First-principles data

Formula; System; Theory; Remark; Slab deformation energy [eV]; Adsorbate contribution to the deformation energy [eV]; Interaction energy between the deformed adsorbate and the deformed surface [eV]; Nonlocal vdW term of the adsorption energy [eV]; Change in zero-point energy upon adsorption [eV]; ω_max of the adsorbate (harmonic) [cm^-1]
RuO4 on CH3-terminated Si(111), all top-layer Si dangling bonds capped by CH3; undissociated, 0.87 molecules/nm²; r2SCAN+rVV10; "the gap nearly closes, so it's sensitive to the cell and method; at best metastable, as a reacted form is lower in r2SCAN+rVV10"; 0.01; 0.03; -0.62; -0.18; -0.02; 966
HNO3 adsorbed on hydroxylated α-cristobalite SiO2(101) with 4.9 single Si–OH groups per nm²; undissociated, 0.61 molecules/nm²; r2SCAN+rVV10; -; 0.17; 0.09; -1.01; -0.17; 0.03; 2949
N2 adsorption complex on hydroxylated m-HfO2(-111) (2.3 terminal OH/nm², 2.3 bridging OH/nm², 2.3 H2O/nm²); undissociated, 0.76 molecules/nm²; r2SCAN+rVV10; -; 0.04; 0.00; -0.34; -0.14; 0.04; 2426